Formula  System  Theory  Remark  Quadrupole coupling C_Q of ¹¹⁵In [MHz]
amorphous phase of In-Ga-Zn-O with 3:2:1 cation stoichiometry  In atom (bonded to 6 O; 3.41 Å from the defect) at interstitial H (charge +1; as a hydroxyl; nearest metals Ga at 2.4 Å, In at 2.6 Å, Ga at 2.7 Å, Ga at 3.1 Å and Ga at 3.2 Å)  LAK on r²SCAN geometries  such values missed their lab check, which had only other elements; a learned potential made the glass; includes a lasting rearrangement of the glass  240